formula; space group; system; method; remark; result
zinc-blende SiC; -; interstitial N atom, 3C polytype, charge 0, C2v symmetry; r2SCAN; -; "N-C bond distance at the defect site 1.388 Å; total spin moment m_spin 1 μB"
gaseous CH3N(CH3)Si(CH3)2PH2; -; -; ωB97X-D3(BJ); -; dipole moment 1.59 D
adsorbate-free Mo(110); -; band of the antisymmetric deformation of CH3 bonded to three Mo (2 modes per cell) at the reacting site before the step Me* + H* → CH4 (earlier: CH4 dissociates at a bond to H), cell covering 1.1 square nanometres; r2SCAN+rVV10; such values missed their lab check in r2SCAN+rVV10; "intensity-weighted centroid of the harmonic frequencies 1308 1/cm; harmonic frequency of the deuterated isotopologue (D replacing H) 958 1/cm"
clean (1̄11) face of HfO₂ in the monoclinic phase; -; Si atom (bonded to 4 F, and to O of the surface) of intact adsorbed SiF4, adsorbate coverage of 0.76 per nm²; PBEsol ΔSCF on r2SCAN+rVV10 geometries; "its lab check passed, but had no case like this; at best metastable, as a reacted form is lower"; Si 2p3/2 binding energy (referenced to the vacuum level of the adsorbate-free surface, calibrated to one measured line) 108.62 eV
InGaZnO₄ (space group R3m) with 4% Sn substitution on the Zn sublattice (4.9×10²⁰ cm⁻³); -; periodically doped crystal, Ga and Zn segregated by layer, neutral dopants, cell held at the pristine r2SCAN size and shape, no spin-orbit interaction; TASK on r2SCAN geometries; not checked against measurements; Fermi energy measured from the bottom of the conduction band in the dopant-free host with as many added electrons and a uniform neutralizing background 1.061 eV
SiO₂(101) (α-cristobalite, 4.9 single silanols/nm²); -; "band of the Hf-N stretch of N bonded to two C and Hf (mixed with the rock of CH3 bonded to N; symmetric N-C stretch of CH3 bonded to N; the higher in wavenumber of 2 such; one mode per cell) at the reacting site after the step O-H* + HfCp(NMe2)3 → O-Hf(C5H5)(NMe2)2* + HNMe2, cell covering 1.6 square nanometres"; PBEsol; "not checked against measurements; the product may have lower forms"; absolute IR intensity A per cell (E-field perpendicular to the surface) 0.6 km/mol
β-Si₃N₄(0001) (NH₂: 6.0 nm⁻², NH: 6.0 nm⁻²); -; band of the antisymmetric N-H stretch of weakly hydrogen-bonded NH2 bonded to Si (5 modes per cell) at the reacting site after the step N-H* + MoF6 → N-MoF5* + HF, cell covering 1.5 square nanometres; r2SCAN+rVV10; "other bonds also changed, which the equation doesn't show; the product may have lower forms"; "average interatomic distance in the bonds that stretch 1.010 Å; Cartesian interatomic force constant along the bond 42.3 eV/Å²; hydrogen-bond length from H to F or N 2.38 Å"
cyclo[CCCH2CH2CCCH2CH] adsorbed on Ir(100); -; -; optB88-vdW//rev-vdW-DF2; the same calculation in rev-vdW-DF2 missed its lab check; formation energy relative to CH₄(g) and H₂(g) 6.56 eV
α-GaN; -; vacancy–Al defect pair (V_Ga–Al_Ga), charge -3, C1 symmetry, local vibrational mode: the 2nd highest of 5 found about its light atoms, mostly of atoms other than the defect's Al; r2SCAN; may lie within the host's longitudinal optical band; "harmonic frequency ω 768 1/cm; harmonic LVM frequency for ¹⁵N instead of ¹⁴N at one nitrogen located 1.79 Å from the defect aluminum 752 1/cm"
amorphous In-Zn oxide (In:Zn = 1:3); -; "Zn atom (bonded to 5 O; to 4 O without the defect; 2.68 Å from the defect) at interstitial H (charge -1; as a hydroxyl; nearest metals Zn at 2.4 Å, Zn at 2.7 Å, Zn at 2.7 Å, In at 2.8 Å and In at 2.9 Å)"; LAK on r2SCAN geometries; "such values missed their lab check; a learned potential made the glass; it may ionize in a larger cell; metals trap two of the electrons, and in HSE06 such forms are almost never as stable as charge +1; includes a lasting rearrangement of the glass"; electric quadrupole interaction constant C_Q(⁶⁷Zn) 21.2 MHz
cubic Y₂O₃; Ia3̄, no. 206; Ge–Ge defect pair (Ge_Y–Ge_Y), charge +1, spin 1/2, on the Y site with 6 O at a mean 2.28 Å and the Y site with 6 O at a mean 2.28 Å, about C1 symmetry, nucleus: Ge with 4 O at 1.77 to 1.81 Å, part of the defect, 3.89 Å from the atom with the most spin; PBEsol on HSE06 geometries; "this charge is never the stable one; the isotropic part lacks core polarization"; "a_iso(⁷³Ge) -1.79 MHz; ⁷³Ge dipolar hyperfine constant T (A∥ = a_iso + 2T) -0.08 MHz"
amorphous In-Ga-Zn oxide (In:Ga:Zn = 4:1:1); -; "In atom (bonded to 6 O; 3.82 Å from the defect) at interstitial H (charge +1; as a hydroxyl; nearest metals Ga at 2.6 Å, In at 2.6 Å, In at 2.8 Å, In at 3.0 Å and In at 3.3 Å)"; r2SCAN; "such values missed their lab check, which had only other elements; a learned potential made the glass; the structure isn't a minimum in HSE06; includes a lasting rearrangement of the glass"; "¹¹⁵In nuclear quadrupole coupling constant (C_Q) 274 MHz; quadrupolar asymmetry 0.42"
amorphous In-Ga-Zn oxide (In:Ga:Zn = 10:1:1); -; "O atom (bonded to 3 In; 3.60 Å from the defect) at an O vacancy holding one H (charge +1; as H on metal; the missing O was bonded to 1 In, 1 Ga and 1 Zn; nearest metals Ga at 1.8 Å, Zn at 2.0 Å, In at 2.2 Å, In at 3.3 Å and In at 3.7 Å)"; HSE06 on r2SCAN geometries; "such values missed their lab check; a learned potential made the glass; the structure isn't a minimum in HSE06; the sign means little, as η is near 1"; electric quadrupole coupling constant C_Q of the O-17 nucleus 4.70 MHz
CuAu-I ordered InGaAs2; P-4m2; Si on In's site, In and Ga in alternate (001) planes (the real alloy is mostly random), charge +1, D2d symmetry; RPBE at r2SCAN's lattice; -; average Si–As bond length (4 bonds of the defect Si, 64-site supercell, single k-point) 2.415 Å
a single Cu adatom on one layer of pseudomorphic Ru on W(110); -; -; RPBE; "the same calculation in r2SCAN+rVV10 missed its lab check on metal adatoms; the clean slab's structure differs between functionals; the added element's arrangement is assumed"; atomic adsorption energy with respect to the isolated atom (negative means binding) -2.688 eV
the gas-phase ligand exchange SiH3N(CH3)2 + SiH(CH3)3 → SiH4 + Si(CH3)3(N(CH3)2); -; -; PBE0-D3(BJ)//ωB97X-D3(BJ); not checked against measurements; activation enthalpy at 298 K relative to the separated reactants on the singlet surface 103.7 kJ mol⁻¹